* Hf₄ZrTi₃O₄ (space group Cm): vdW-DF3-opt2 (remark: doubtful: it includes the strain energy of another functional's geometry) mixing enthalpy with respect to P2/m HfTiO and P2/m HfZrO 12.04 meV/atom